crystal & symmetry & system & functional & electron affinity [eV] \\
\hline
Be2HgZn3S6 & C2 & (100) surface, 5.6 Å film & HSE06 & 3.48 \\
orthorhombic Rb2AgTaS4 & No. 70 & (010) surface, film thickness 16.9 Å & r2SCAN & 2.87 \\
BeZnTe2 & Cm & (010) surface, 6.2 Å film & r2SCAN & 3.81 \\
rhombohedral Cs5CuBi2 & No. 166 & (11-20) surface, film thickness 16.1 Å & HISS+SOC & 1.82 \\
rhombohedral GeSi5 & No. 155 & (0001) surface, 12.7 Å film with H-terminated surfaces & LDA & 3.62 \\
orthorhombic BeGeN2 & No. 33 & (010) surface, film thickness 5.9 Å & r2SCAN & 3.40 \\
orthorhombic GaSBr & No. 31 & 2D sheet, N = 3 layers & TASK & 3.50 \\
rhombohedral Ba2AuP & No. 160 & (11-20) surface, film thickness 4.6 Å & HISS+SOC & 1.72 \\
monoclinic W2S3Te & No. 12 & 2D sheet, N = 2 layers & r2SCAN+SOC & 3.40 \\
orthorhombic Ca2ZnO3 & No. 71 & (010) surface, film thickness 14.0 Å & vdW-DF3-opt2 & 2.22 \\
orthorhombic BaZnO2 & No. 33 & (010) surface, film thickness 7.3 Å & HSE12 & 1.20 \\
Cd2OSe & Cmc21 & (100) surface, 3.7 Å film & HSE06 & 3.68 \\
Cu2InAlS2Se2 & C2 & (100) surface, 11.0 Å film & PBEsol & 4.05 \\
monoclinic LaNb2O6 & No. 12 & (110) surface, film thickness 14.7 Å & BEEF-vdW & 3.43 \\
trigonal As & No. 164 & 2D sheet, number of layers: 1 & rVV10 & 3.90 \\
Sc2PtSn & P21/m & (010) surface, 4.4 Å film & PBEsol & 3.49 \\